{"compound": "CeSi", "space_group": "Pnma", "system": "-1% axial strain in the [010] direction", "method": "DFT (PBE)", "average DOS within approximately ±0.2 eV of the Fermi level [states/eV per atom]": 2.851, "near-E_F spin polarization [%]": 53.83, "maximum site-projected spin moment [μ_B]": 0.655, "strain-induced change in total energy [meV per atom]": 0.691, "stress along the uniaxial loading direction (positive for tension) [GPa]": -0.968}